First-principles data

Crystal, Case, Functional, Remark, Energy to incorporate germanium from rutile-structured GeO2 while expelling monoclinic ZrO2 [eV per Ge], Change in the vacuum level difference across the slab relative to the undoped slab (surface closer to the dopants minus surface farther away) [eV]
free-standing (101) slab of tetragonal (P42/nmc) ZrO2 with 6 cation layers, "indexed on a 3.6 × 3.6 × 5.2 Å cell, bare, doped with 1 Ge for Zr per 45 Å² cell, dopants in the second cation layer", PBEsol on r2SCAN+rVV10 geometries, not checked against measurements, 0.113, -0.20